Computed values

Task: estimate the r2SCAN+SOC result for tetragonal CaHfZrIr2 (I-4m2, #119).
Answer: volume 22.1 Å³/atom